Simulation summary

compound, symmetry, functional, remark, highest Γ-point phonon frequency [cm^-1]
TaPtCu2, #59, EAM (force field), without LO-TO splitting, 236
Ti4CdAg, #59, MACE-MPA-0 (machine-learned potential), without LO-TO splitting, 271
Hf3Ta3In2, I4mm, GGA-PBEsol, without LO-TO splitting, 175
Pt2NiAg3, #12, EAM (force field), without LO-TO splitting, 209